First-principles data

At the PET-OMat-S (machine-learned potential) level, PtCoSTe (space group R3m, rhombohedral) (remark: doubtful: it includes the strain energy of another functional's geometry) shows an E_f of -0.10 eV atom⁻¹.